Simulation summary

free-standing ZrO$_2$ slab (parent phase: polar orthorhombic Pca21, orientation: (111), cation layers: 6), polar axis c, 1×2 cell, with 2 × (OH⁻ added on the positive face and H⁺ added on the negative face), doped with 2 Y for Zr and 1 O vacancy per 92 Å² cell, dopants in the outermost cation layer at the polarization's positive face by r²SCAN+rVV10 (remark: this method missed its lab check) -> segregation energy of Y dopants from mid-film sites (negative if energetically favourable) -1.457 eV per Y